First-principles data

Th7Rh3 (P63mc, #186) was studied in DFT (r2SCAN), where its mean net atomic charge of Th from Bader analysis equals 0.83 e and its mean net atomic charge of Rh from Bader analysis equals -1.93 e.

Within DFT (r2SCAN), ZrNiRuGa (F-43m) is found to have a mean net atomic charge of Zr from Bader analysis of 1.55 e, a mean net atomic charge of Ni from Bader analysis of -0.51 e, a mean net atomic charge of Ru from Bader analysis of -1.15 e and a mean net atomic charge of Ga from Bader analysis of 0.10 e.

Within DFT (r2SCAN), EuNiGe3 (I4mm) is found to have a mean net atomic charge of Eu from Bader analysis of 1.35 e, a mean net atomic charge of Ni from Bader analysis of -0.43 e and a mean net atomic charge of Ge from Bader analysis of -0.30 e.

TaNbTe4 (P-6m2, #187) was studied in r2SCAN+rVV10, where its mean net atomic charge of Ta from Bader analysis equals 1.30 e, its mean net atomic charge of Nb from Bader analysis equals 1.22 e and its mean net atomic charge of Te from Bader analysis equals -0.63 e.

Within DFT (r2SCAN), BiTa2O6F (Imma, #74) is found to have a mean net atomic charge of Bi from Bader analysis of 2.18 e, a mean net atomic charge of Ta from Bader analysis of 3.07 e, a mean net atomic charge of O from Bader analysis of -1.26 e and a mean net atomic charge of F from Bader analysis of -0.74 e.

Within DFT (r2SCAN), TiIrCuSn (F-43m, #216) is found to have a mean net atomic charge of Ti from Bader analysis of 1.45 e, a mean net atomic charge of Ir from Bader analysis of -1.73 e, a mean net atomic charge of Cu from Bader analysis of -0.12 e and a mean net atomic charge of Sn from Bader analysis of 0.40 e.

Within DFT (r2SCAN), Ca6N3H2 (C2/m, #12) is found to have a mean net atomic charge of Ca from Bader analysis of 1.37 e, a mean net atomic charge of N from Bader analysis of -2.02 e and a mean net atomic charge of H from Bader analysis of -0.83 e.

Within DFT (r2SCAN), Sr3TcH7 (P63/mmc, #194) is found to have a mean net atomic charge of Sr from Bader analysis of 1.47 e, a mean net atomic charge of Tc from Bader analysis of 0.09 e and a mean net atomic charge of H from Bader analysis of -0.64 e.

Within r2SCAN+rVV10, BiScS2 (C2/c, #15) is found to have a mean net atomic charge of Bi from Bader analysis of 0.52 e, a mean net atomic charge of Sc from Bader analysis of 1.86 e and a mean net atomic charge of S from Bader analysis of -1.19 e.

Nb5VRu6 (Immm, #71) was studied in DFT (r2SCAN), where its mean net atomic charge of Nb from Bader analysis equals 1.07 e, its mean net atomic charge of V from Bader analysis equals 1.15 e and its mean net atomic charge of Ru from Bader analysis equals -1.09 e.

BaInF5 (C2/c) was studied in DFT (r2SCAN), where its mean net atomic charge of Ba from Bader analysis equals 1.76 e, its mean net atomic charge of In from Bader analysis equals 2.21 e and its mean net atomic charge of F from Bader analysis equals -0.79 e.

K3SiPo3 (C2/m, #12) was studied in r2SCAN+rVV10, where its mean net atomic charge of K from Bader analysis equals 0.78 e, its mean net atomic charge of Si from Bader analysis equals 0.39 e and its mean net atomic charge of Po from Bader analysis equals -0.91 e.